Simulation summary

A (100) slab of TlSe-type In0.5Ga0.5Se (12.1 Å film) was studied in HSE06, where its work function equals 5.3 eV. Within GGA-PBEsol, the (100) surface of MoCoNi2Si5 (I-4m2) (5.6 Å film) is found to have a work function of 4.7 eV. A (100) slab of MgLaPd2Al (No. 129) (12.8 Å film) was studied in HSE06, where its work function equals 3.5 eV. Within BEEF-vdW, a (010) slab of Hf6CoPd2 (No. 38) (6.9 Å film) is found to have a work function of 4.2 eV. Within N12, a (001) slab of RhAg8 (No. 139) (8.1 Å film) is found to have a work function of 4.1 eV. Within r2SCAN+rVV10, the (100) surface of Ca2Ni2Zn (Immm) (8.2 Å film) is found to have a work function of 3.1 eV. Within GGA-PBEsol, a (11-20) slab of NbCuSe2 (No. 186) (5.3 Å film) is found to have a work function of 4.7 eV. A thin film exposing the (001) face of PdIn (about 10 Å thick) was studied in GGA-PBEsol, where its work function equals 4.4 eV. A (100) slab of CeRh2Ge2 (No. 139) (8.2 Å film) was studied in GGA-PBEsol, where its work function equals 4.1 eV. Within SCAN+rVV10, a (110) slab of MgSc3Pd2 (No. 123) (11.9 Å film) is found to have a work function of 3.8 eV. A (001) slab of LaRh4Sn6 (No. 121) (9.6 Å film) was studied in r2SCAN+SOC, where its work function equals 4.6 eV. A two-dimensional crystal of MnTa2S6 (No. 12) (1 layer) was studied in rVV10, where its work function equals 5.5 eV. A (100) slab of NiSn2 (No. 62) (10.1 Å film) was studied in GGA-PBEsol, where its work function equals 4.3 eV. Within GGA-PBEsol, a thin film exposing the (11-20) face of Co2Ni7 (about 8 Å thick ({211} on the underlying cubic axes), with Cu for the outermost Ni) is found to have a work function of 4.8 eV. Within LDA, a (001) slab of BaAgSi (No. 198) (13.6 Å film) is found to have a work function of 3.5 eV. A (10-11) slab of LaGa2Si2 (No. 164) (13.0 Å film) was studied in rev-vdW-DF2, where its work function equals 3.9 eV.